Computed values

trigonal In3AlN3As in #156 / DFT-r2SCAN / E_form: -0.23 eV atom⁻¹
hexagonal CaAg2Ga3 in #191 / BEEF-vdW / E_form: -0.22 eV atom⁻¹
monoclinic TiSn2Se6 in #12 / rVV10 / E_form: -0.51 eV atom⁻¹
antiperovskite Mn3HgN in Pm-3m / DFT-PBEsol (remark: not the ground state) / E_form: -0.12 eV atom⁻¹
Cs3RbAu4 in Pm-3m / DFT-PBEsol / E_form: -0.09 eV atom⁻¹
AlInGa2S4Se2 in P1 / r2SCAN+D3(BJ) / E_form: -0.89 eV atom⁻¹
trigonal Li3AlGa2O6 in #162 / DFT-HSE06 / E_form: -2.23 eV atom⁻¹
SrCdIn2Sn in I4mm / DFT-r2SCAN / E_form: -0.38 eV atom⁻¹
orthorhombic Ba2ScAlO5 in #74 / DFT-PBEsol / E_form: -3.17 eV atom⁻¹
Ba2Zn3 in R-3m / DFT-r2SCAN / E_form: -0.11 eV atom⁻¹
monoclinic Cs2SiS3 in #12 / PET-MAD-S 1.6 (machine-learned potential) / E_form: -1.37 eV atom⁻¹
rhombohedral ScTl2InCl6 in #146 / DFT (LDA) (remark: doubtful: it includes the strain energy of another functional's geometry) / E_form: -1.51 eV atom⁻¹
rhombohedral Ta3C2 in #167 / BLYP / E_form: -0.60 eV atom⁻¹
trigonal Sr2SiN2F2 in #164 / DFT-r2SCAN / E_form: -2.15 eV atom⁻¹
tetragonal InNi2Si2 in #139 / SCAN (remark: doubtful: it includes the strain energy of another functional's geometry) / E_form: -0.14 eV atom⁻¹
tetragonal RbScO2 in #122 / MACE-MPA-0 (machine-learned potential) / E_form: -2.84 eV atom⁻¹
hexagonal YNiGa in #194 / DFT-HSE06 / E_form: -0.63 eV atom⁻¹
monoclinic YScW10 in #12 / DFT-HSE06 / E_form: 0.28 eV atom⁻¹
monoclinic InGaTe2S in #8 / PET-OMAD-S+D3(BJ) (machine-learned potential) / E_form: -0.34 eV atom⁻¹
rhombohedral HfCdNAs in #166 / DFT (LDA) (remark: doubtful: it includes the strain energy of another functional's geometry) / E_form: -0.90 eV atom⁻¹
trigonal PtAg2CuAl4 in #156 / SevenNet-0 (machine-learned potential) / E_form: -0.35 eV atom⁻¹
LuNiZn4 in P-6m2 / SCAN (remark: doubtful: it includes the strain energy of another functional's geometry) / E_form: -0.36 eV atom⁻¹
OsPdP in F-43m / r2SCAN-L / E_form: -0.16 eV atom⁻¹
hexagonal TaZrCGe in #187 / DFT-PBEsol / E_form: -0.75 eV atom⁻¹
tetragonal W4RhAl5 in #83 / PET-OMAD-S (machine-learned potential) / E_form: -0.06 eV atom⁻¹
orthorhombic YRhPtPd in #47 / DFT-r2SCAN / E_form: -0.80 eV atom⁻¹
tetragonal Pt4Sn in #87 / DFT-r2SCAN / E_form: -0.23 eV atom⁻¹
orthorhombic Ta3Nb5Pt2 in #38 / r2SCAN+D3(BJ) / E_form: -0.24 eV atom⁻¹
trigonal BaSnWO6 in #149 / DFT-HSE06 / E_form: -2.28 eV atom⁻¹
hexagonal Ti2Ge in #189 / optB88-vdW / E_form: -0.59 eV atom⁻¹
monoclinic CdHg4Se3Te2 in #8 / DFT-HSE06 / E_form: -0.36 eV atom⁻¹
NbMoAl6 in P4/mmm / DFT-r2SCAN / E_form: -0.40 eV atom⁻¹